Within DFT-r2SCAN, yttrium-doped wurtzite ZnO (12.5% of the cation sites) with 6.25% compensating cation vacancies (stress-free, one quasi-random Zn39Y6O48 cell) (remark: not checked against measurements) is found to have a piezoelectrically stiffened longitudinal sound velocity along the c axis of 6.08 km/s.